First-principles data

crystal; symmetry; theory; largest lasting magnetic moment of any d shell in the paramagnetic regime [μB]; maximum equal-time d-shell moment [μB]; m*/m_band
Zn5Ti; Cmmm; PBEsol+DMFT; 0.387; 1.815; 1.267